Simulation summary

Within TASK, As_2O≡Ga• near Al2O3 on cation-terminated In0.5Ga0.5As(001) (interface 1 (cation-terminated upper (001) face of In0.5Ga0.5As under Al2O3), 0.4 Å into In0.5Ga0.5As) (remark: one site in one model; one charge is only metastable; the same calculation in HSE06 failed its lab check on Si and SiC) is found to have a Fermi level position above the In0.5Ga0.5As VBM where the stable charge state changes between 0 and -1 of 0.98 eV.